AgAu3In4Te8 [P1]
functional: a learned potential, on slabs that it relaxed and DFT didn't
mean surface energy of the equilibrium shape, from slabs that a learned potential relaxed and DFT didn't: 0.36 J/m²
share of the equilibrium shape on its main form of face, from slabs that a learned potential relaxed and DFT didn't: 18 %
flatness of the equilibrium shape, from slabs that a learned potential relaxed and DFT didn't: 1.01
elongation of the equilibrium shape, from slabs that a learned potential relaxed and DFT didn't: 1.33
sphericity of the equilibrium shape, from slabs that a learned potential relaxed and DFT didn't: 0.909

BaPbO2 [C2/c]
functional: a learned potential, on slabs that it relaxed and DFT didn't
mean surface energy of the equilibrium shape, from slabs that a learned potential relaxed and DFT didn't: 0.45 J/m²
share of the equilibrium shape on its main form of face, from slabs that a learned potential relaxed and DFT didn't: 30 %
flatness of the equilibrium shape, from slabs that a learned potential relaxed and DFT didn't: 1.2
elongation of the equilibrium shape, from slabs that a learned potential relaxed and DFT didn't: 1.17
sphericity of the equilibrium shape, from slabs that a learned potential relaxed and DFT didn't: 0.899

Fe2Co2Al7 [I4/mmm]
functional: a learned potential, on slabs that it relaxed and DFT didn't
mean surface energy of the equilibrium shape, from slabs that a learned potential relaxed and DFT didn't: 1.97 J/m²
share of the equilibrium shape on its main form of face, from slabs that a learned potential relaxed and DFT didn't: 35 %
flatness of the equilibrium shape, from slabs that a learned potential relaxed and DFT didn't: 1.16
elongation of the equilibrium shape, from slabs that a learned potential relaxed and DFT didn't: 1
sphericity of the equilibrium shape, from slabs that a learned potential relaxed and DFT didn't: 0.93

PdAl3 [P21/m]
functional: a learned potential, on slabs that it relaxed and DFT didn't
mean surface energy of the equilibrium shape, from slabs that a learned potential relaxed and DFT didn't: 1.35 J/m²
share of the equilibrium shape on its main form of face, from slabs that a learned potential relaxed and DFT didn't: 11 %
flatness of the equilibrium shape, from slabs that a learned potential relaxed and DFT didn't: 1.14
elongation of the equilibrium shape, from slabs that a learned potential relaxed and DFT didn't: 1.03
sphericity of the equilibrium shape, from slabs that a learned potential relaxed and DFT didn't: 0.97